Ba2CaP2 (Ibam) was studied in r²SCAN, where its net moment equals 0.00 μB per atom. Within HSE06, of the electrons alone, at long wavelengths, delafossite GaCuO2 is found to have a birefringence of 0.235 and a refractive index of 2.176. Within linear response in PBEsol, CdAu2Zr (Fm-3m) is found to have an electron-phonon coupling λ of 0.51. Within r²SCAN, Mo2ScC3 (P63/mmc) is found to have a calculated band gap of 0.00 eV. Within GGA-PBEsol, ThIr (Pnma) is found to have a rise of pressure for each kelvin at fixed volume and 300 K by PBEsol of 2.64 MPa/K and an absolute value of the change of pressure for each kelvin at fixed volume and 300 K by PBEsol of 2.64 MPa/K. Within HSE, Au2Ca2Sr3O8 (Fmmm) is found to have a calculated band gap of 3.00 eV. CuPtTi (I4mm) was studied in r²SCAN, where its energy of formation equals -0.68 eV per atom. Zn2Pd3Sr (P-3m1) was studied in r²SCAN, where its net moment equals 0.00 μB per atom. Within PBEsol, quasi-harmonic to first order, LaCN2F (Cmcm) is found to have a mean linear thermal expansion at 300 K by PBEsol of 14.4 10⁻⁶/K, a mean linear thermal expansion from 300 to 1000 K by PBEsol of 15.4 10⁻⁶/K and a mean Grüneisen parameter at 300 K by PBEsol of 1.77. K2BrClF2 (Cm) was studied in r²SCAN+rVV10, where its volume equals 28.1 Å³ per atom. Within r²SCAN+rVV10, Rb3BP2 (Immm) is found to have a net moment of 0.00 μB per atom. MgGeAs (Imm2) was studied in GGA-PBEsol, where its volume equals 23.8 Å³ per atom. ZrThSb (I4/mmm) was studied in GGA-PBEsol, where its product of λ and the phonons' mean square energy equals 71 meV² and its logarithmic mean energy of the phonons that couple equals 12.5 meV. SrI2F (P4/nmm) was studied in r²SCAN, where its width of the clear window above the lowest plasmon equals 2.62 eV, its width of the hyperbolic range of photon energy equals 2.47 eV, its chroma C* equals 25, its lightness L* equals 83, its redness a* equals -8 and its yellowness b* equals 23. Within r²SCAN+D4, Cd2LiBrCl4 (Cm) (remark: without LO-TO splitting) is found to have a top optical phonon of 268 cm⁻¹. Within r²SCAN, SmBiP2O8 (P21) (remark: without LO-TO splitting) is found to have a top optical phonon of 1088 cm⁻¹. Within r²SCAN+rVV10, ScAg2Zn3 (P4/mmm) (remark: the magnetic order is undecided) is found to have a net moment of 0.03 μB per atom. Within r²SCAN, ThSbTe (P4/nmm) is found to have an energy of formation of -1.22 eV per atom. GeSiSe4 (I-4) was studied in r²SCAN+rVV10, where its net moment equals 0.00 μB per atom. La2CI (P63/mmc) was studied in r²SCAN, where its resistivity at 300 K equals 80.0 μΩ cm. Within r²SCAN+rVV10, In2Te3Se2 (Cmc21) is found to have a net moment of 0.00 μB per atom. PdTe (R-3m) was studied in phonons alone in r²SCAN, at 300 K, where its mean free path of electrons at 300 K in r2SCAN equals 6.0 nm. Al7PdBa2 (P4mm) was studied in r²SCAN, where its width of the hyperbolic range of photon energy equals 0.00 eV, its chroma C* equals 3, its lightness L* equals 81, its redness a* equals -1, its yellowness b* equals 3 and its least plasma energy over polarisations equals 3.16 eV. GaPdLu (Pnma) was studied in r²SCAN, where its density equals 10.44 g/cm³, its energy above competing phases equals -51 meV/atom, its cohesive energy equals 4.67 eV/atom and its states at Fermi level equals 0.50 per eV per atom.